CsMoO2(NO3)3 in C2, No. 5 was studied in r²SCAN shifted to the HSE06 gap, where its index of refraction at 589 nm along a principal axis tilted 51° from a equals 1.72, its b-axis refractive index at 589 nm equals 1.73 and its index of refraction at 589 nm for light polarized 27° from the c-axis equals 1.76.